ordered Hf0.5Zr0.5O2 [Pc], pair made of carbon at the oxygen position and carbon at the oxygen position, polar orthorhombic phase, Hf and Zr in alternate (001) planes, charge +1, spin 1/2, on the O site with 2 Hf and 2 Zr at a mean 2.19 Å and the O site with 2 Hf and 2 Zr at a mean 2.19 Å, about C1 symmetry, nucleus: C with 1 C at 1.30 Å, 2 Zr at 2.27 to 2.32 Å and 2 Hf at 2.52 to 2.89 Å, part of the defect, 1.3 Å from the atom with the most spin by DD-PBE0 on HSE06 geometries (remark: this charge is never the stable one) => A_iso(¹³C) -10.4 MHz, dipolar ¹³C hyperfine coupling constant T (A∥ = a_iso + 2T) 21.0 MHz, atomic spin population (Voronoi partitioning) 0.231 electrons
wurtzite GaN [P63mc], Li on Ga's site next to Mg on Ga's site, net spin 1 μB at charge 0 and 2 μB at charge -1, in a metastable form at charge 0 by DD-r2SCAN (remark: may be a broken-symmetry spin state; from an extrapolated curve; such values missed their lab check) => Franck–Condon shift dFC in charge state 0, from the geometry of charge state -1 0.64 eV, electron–phonon coupling strength (Huang–Rhys factor) in charge state 0, from the geometry of charge state -1 16
anatase TiO2 (I41/amd) containing 1.8×10²¹ cm⁻³ substitutional Ge on Ti sites (6.25% site fraction), periodic array of neutral dopants, at the undoped r2SCAN lattice, no spin-orbit coupling by TASK on r2SCAN geometries (remark: not checked against measurements) => ΔE on doping of the lowest split VBM level -0.062 eV, weight of the lowest split VBM level in the spectral function 35 %, shift of the second-lowest VBM sublevel (doped − undoped) 0.069 eV, spectral weight carried by the second-lowest component of the split valence band maximum 63 %
hydroxylated α-Al2O3(0001) slab bearing 15.3 bridging OH per square nanometer of surface, band of the C-C stretch of CH bonded to two C and Ru (mixed with the bend of CH bonded to two C and Ru; scissor of CH2 bonded to two C; one mode per cell) at the reacting site after the step Ru(chd)(CO)3 → Ru(chd)(CO)2* + CO (chd = 1,3-cyclohexadiene), 1.4 nm² cell by GGA-PBEsol (remark: the product may have lower forms) => ⟨d⟩ of the stretching bonds 1.420 angstrom
6-atom manganese cluster supported on monolayer PtSe2 in the 1T phase, lowest form found, unreacted with the surface by HSE06+D3(BJ)//r2SCAN+rVV10 (remark: the same calculation in r2SCAN+rVV10 missed its lab check; rests on an intact structure that is metastable against reacting with the surface; the program warned about an electronic state) => average binding energy per atom of the supported cluster, free-atom reference (positive = bound) 1.87 eV, dissociation energy into adsorbed 4-atom and 2-atom clusters 0.77 eV
gold [Fm-3m], sulfur replacing gold at the intrinsic stacking fault on the (111) plane by r2SCAN (VASP) => relaxation volume far from the fault 3.1 Å³
B1 magnesia, pair made of gallium at the magnesium position and gallium at the magnesium position, charge -1, spin 1/2, about C2h symmetry, nucleus: O with 5 Mg at 2.01 to 2.11 Å, 2.44 Å from the atom with the most spin, mean of 2 alike by HSE (remark: this charge is never the stable one) => a_iso(¹⁷O) -58.5 MHz, electron–nuclear dipolar coupling constant T for ¹⁷O (A∥ = A_iso + 2T) -7.17 MHz, nuclear quadrupole coupling constant of ¹⁷O 0.21 MHz, η 0.46, atomic spin population (Voronoi partitioning) 0.051 electrons, net s-electron spin within the atom's projector augmented-wave sphere 0.007 electrons
reaction Co(Me-amd)2* → Co(Me-amd)* + Me-amd* on Si-terminated CoSi2(111) precovered with 5.4 CH3 per nm², 1.49 nm² cell, Me-amd: N,N'-dimethylacetamidinate by r2SCAN+rVV10//rev-vdW-DF2 (remark: the same calculation in rev-vdW-DF2 missed its lab check on clean surfaces' barriers; the surface itself rearranges; an adsorbed state may be short-lived; the barrier may be far too high, as the path may not begin at the reactant's lowest pose; the barrier may be far too high, as the top wasn't joined to the reactant; no saddle, as the path falls straight to the products; may be bound too weakly, as this method favours another spin) => activation energy along the proposed path, from the adsorbed reactant 0.44 eV
P21/c monoclinic Hf0.5Zr0.5O2 in which N occupies 3.12% and F occupies 3.12% of the anion sites, stress-free, one quasi-random Hf16Zr16O60N2F2 cell by DFT-LDA (remark: not checked against measurements) => energy relative to the polar o-phase (Pca2_1) -50.4 meV per formula unit
amorphous multicomponent oxide with In, Ga and Zn cations in a mole ratio of 1:4:1, Ga atom (bonded to 4 O; 3.28 Å from the defect) at an O vacancy (charge 0; the missing O was bonded to 1 In and 2 Ga; nearest metals Ga at 1.8 Å, In at 1.8 Å, Ga at 2.6 Å, Ga at 3.3 Å and Ga at 3.3 Å) by HSE06 on r2SCAN geometries (remark: such values missed their lab check; a learned potential made the glass) => C_Q (e²qQ/h) of ⁷¹Ga 10.1 MHz
hydroxylated monoclinic HfO2(001), with 7.6 bridging OH per nm², then modified (added HCl: 5.7 per nm²), recoil ejection of H2O from the surface, kick along the outward normal to the group H2O as a whole, which has 1 O-Hf bond to the surface and whose O lies 1.14 Å below the highest atom, 1.06 nm² cell at 0 K by r²SCAN (remark: not checked against measurements) => ΔE for removal of neutral H2O to infinity (all atoms frozen) 2.01 eV
hydroxylated wurtzite ZnO(0001), with 5.6 bridging OH per nm², surface O atom (bonded to H and Zn, and to Ti of the adsorbate; 0.7 Å above the adsorbate-free surface's top heavy atom) beside the adsorbed product of the step O-H* + Ti(OiPr)4 → O-Ti(OiPr)3* + iPrOH, coverage 0.92 per nm² by r2SCAN+rVV10 (remark: the slab has an unscreened polarization field; the product may have lower forms) => O–H bond length 0.96 angstrom, O–Zn bond length 1.94 angstrom, O–Ti bond length to the adsorbate 2.12 angstrom